TlBiS2 (R-3m) was studied in r²SCAN, where its lowest zone-centre optic mode frequency (negative when imaginary) equals 39.18 1/cm. Within PBEsol, Ba2PI (P-3m1) (remark: doubtful) is found to have a directionally averaged hole effective mass (harmonic mean) of 1.737 m0. ordered Sn0.5Ge2.5Pb (Cmm2) was studied in LDA, where its DOS within ~0.2 eV of E_F equals 0.084 states/eV per atom. CaTiGa (P4/nmm) was studied in PBEsol, where its ρ_calc equals 3.899 g/cm3, its mean nearest-neighbour (NN) spacing equals 2.797 Å, its lattice parameter a equals 4.379 Å, its cell length c equals 7.003 Å and its mean distance between the titanium site and the 4 closest atoms equals 2.631 Å. Within PET-OMat-S (machine-learned potential), YPd2ZnGa2 (P-3m1) is found to have a mean atomic volume of 17.9 Å³/atom. Within r²SCAN, RbScO2 (P6_3/mmc) (at a pressure of 3 GPa) is found to have a lowest zone-centre optic mode frequency (negative when imaginary) of 74.30 1/cm. Within LDA, ordered Bi2Te0.5Se2.5 (Cm) (remark: doubtful: it includes the strain energy of another functional's geometry) is found to have a formation energy of -0.33 eV per atom. Within PET-OMat-S (machine-learned potential), Na2SnH6 (Fm-3m) is found to have a lowest zone-centre optic mode frequency (negative when imaginary) of -385.4 1/cm. Within r2SCAN+SOC, Zr2TaRu6In3 (Cmmm) is found to have a DOS within ~0.4 eV of E_F of 0.479 states/eV per atom and a ΔH_mix relative to TaRu2In (P4/mmm) and ZrRu2In (P4/mmm) of -14.30 meV/atom. Ta2WZrC4 (Cmmm) was studied in MACE-MPA-0 (machine-learned potential), where its mean atomic volume equals 11.3 Å³/atom. InGa2AlSb2As2 (Cm) (-3% [001] uniaxial strain, lateral dimensions fixed) was studied in PBEsol (remark: without LO-TO splitting), where its highest optical phonon frequency at Γ equals 353 1/cm. BaInGa3 (I-4m2) (+3% biaxial strain in the (001) plane) was studied in PBEsol, where its lowest zone-centre optic mode frequency (negative when imaginary) equals 50.38 1/cm.